Within PBE0, an oxygen divacancy in sinoite (disilicon dinitride oxide) (remark: v_O–v_O(+4) may not be converged) is found to have a (4+/2+) charge transition level above the VBM of 0.79 eV.
Within DD-RSH-CAM, an In atom occupying a Sn lattice site in β-tin tetraborate is found to have a (1+/0) charge transition level above the VBM of 1.95 eV, a (1+/0) charge transition level below the CBM of 3.94 eV, a (0/1−) charge transition level above the VBM of 2.84 eV and a (0/1−) charge transition level below the CBM of 3.05 eV.
Within HSE06, an In vacancy in indium vanadate (Cmcm) is found to have a (1−/3−) charge transition level above the VBM of 1.89 eV and a (1−/3−) charge transition level below the CBM of 2.82 eV.
Interstitial O in Au₂(Se₂O₅)(SeO₃)₂ (C2/c) was studied in r²SCAN with HSE06 band edges, where its (1+/0) charge transition level above the VBM equals 0.49 eV, its (1+/0) charge transition level below the CBM equals 2.49 eV, its (0/2−) charge transition level above the VBM equals 2.92 eV and its (0/2−) charge transition level below the CBM equals 0.06 eV.
Ga on Si's site next to Ga on Si's site in alpha-quartz SiO2 (P3221) was studied in HSE06, where its (0/1−) charge transition level above the VBM equals 1.44 eV, its (0/1−) charge transition level below the CBM equals 6.35 eV, its (1−/2−) charge transition level above the VBM equals 3.38 eV and its (1−/2−) charge transition level below the CBM equals 4.40 eV.
A Ge atom occupying a P lattice site in CoSb2-type rhodium diphosphide (reduced coordinates (0.34, 0.62, 0.13), position 4e) was studied in HSE06, where its (0/1−) charge transition level above the VBM equals 0.00 eV and its (0/1−) charge transition level below the CBM equals 0.82 eV.
A Mg atom occupying an Er lattice site in ErMoO₄Cl (C2/m) was studied in HSE06 (remark: 4f levels left out), where its (1+/0) charge transition level above the VBM equals 0.60 eV, its (1+/0) charge transition level below the CBM equals 3.16 eV, its (0/1−) charge transition level above the VBM equals 1.12 eV and its (0/1−) charge transition level below the CBM equals 2.64 eV.
A F atom occupying a Se lattice site in AgIn₃P₂Se₂ (P4̄m2) was studied in r²SCAN+rVV10 with HSE06 band edges (remark: further charges may be stable), where its (1+/1−) charge transition level above the VBM equals 0.90 eV and its (1+/1−) charge transition level below the CBM equals 0.04 eV.